{"compound": "RuN3O3Br", "space_group": "P63mc", "method": "PBEsol+DMFT", "largest long-lived d-shell local moment in the paramagnetic state [Bohr magnetons]": 0.000, "maximum short-time (τ = 0) d-shell moment [Bohr magnetons]": 1.619}
{"compound": "TiAu₂", "space_group": "I4/mmm", "system": "-1.5% biaxial strain in the (110) plane", "method": "PBEsol+DMFT", "largest long-lived d-shell local moment in the paramagnetic state [Bohr magnetons]": 0.374, "maximum short-time (τ = 0) d-shell moment [Bohr magnetons]": 1.676, "mass enhancement m*/m": 1.415}
{"compound": "ZrFePt₄", "space_group": "F-43m", "method": "PBEsol+DMFT", "largest long-lived d-shell local moment in the paramagnetic state [Bohr magnetons]": 2.901, "maximum short-time (τ = 0) d-shell moment [Bohr magnetons]": 2.963}
{"compound": "VMn₄Mo₅", "space_group": "P4/mmm", "method": "PBEsol+DMFT", "largest long-lived d-shell local moment in the paramagnetic state [Bohr magnetons]": 0.987, "maximum short-time (τ = 0) d-shell moment [Bohr magnetons]": 2.140, "mass enhancement m*/m": 1.750}
{"compound": "Co₂AgS₄", "space_group": "Fd-3m", "method": "PBEsol+DMFT", "largest long-lived d-shell local moment in the paramagnetic state [Bohr magnetons]": 0.067, "maximum short-time (τ = 0) d-shell moment [Bohr magnetons]": 1.319, "mass enhancement m*/m": 1.126}
{"compound": "RuFe₂ZnC", "space_group": "P4/mmm", "system": "+3.6% uniaxial strain along [001]", "method": "PBEsol+DMFT", "largest long-lived d-shell local moment in the paramagnetic state [Bohr magnetons]": 1.406, "maximum short-time (τ = 0) d-shell moment [Bohr magnetons]": 2.095, "mass enhancement m*/m": 3.855}
{"compound": "VZnCd2Sn3", "space_group": "C2/m", "method": "PBEsol+DMFT", "remark": "not the ground state", "largest long-lived d-shell local moment in the paramagnetic state [Bohr magnetons]": 2.645, "maximum short-time (τ = 0) d-shell moment [Bohr magnetons]": 3.090}
{"compound": "Hf₄NbS₈Te₂", "space_group": "P3m1", "method": "PBEsol+DMFT", "largest long-lived d-shell local moment in the paramagnetic state [Bohr magnetons]": 0.294, "maximum short-time (τ = 0) d-shell moment [Bohr magnetons]": 1.753, "mass enhancement m*/m": 1.153}
{"compound": "PdCo₂Pt₅Ni₂", "space_group": "P2/m", "method": "PBEsol+DMFT", "largest long-lived d-shell local moment in the paramagnetic state [Bohr magnetons]": 1.433, "maximum short-time (τ = 0) d-shell moment [Bohr magnetons]": 1.863, "mass enhancement m*/m": 2.448}
{"compound": "CoPtSi", "space_group": "P4/nmm", "system": "-0.75% uniaxial strain along [001]", "method": "PBEsol+DMFT", "largest long-lived d-shell local moment in the paramagnetic state [Bohr magnetons]": 0.222, "maximum short-time (τ = 0) d-shell moment [Bohr magnetons]": 1.356, "mass enhancement m*/m": 1.367}
{"compound": "Hf4NbN4", "space_group": "I4/m", "system": "at 5 GPa", "method": "PBEsol+DMFT", "largest long-lived d-shell local moment in the paramagnetic state [Bohr magnetons]": 0.115, "maximum short-time (τ = 0) d-shell moment [Bohr magnetons]": 1.661, "mass enhancement m*/m": 1.047}
{"compound": "NaLaNiCuAs₂", "space_group": "P-6m2", "system": "+1.6% biaxial strain in the (0001) plane", "method": "PBEsol+DMFT", "largest long-lived d-shell local moment in the paramagnetic state [Bohr magnetons]": 0.173, "maximum short-time (τ = 0) d-shell moment [Bohr magnetons]": 1.001, "mass enhancement m*/m": 1.363}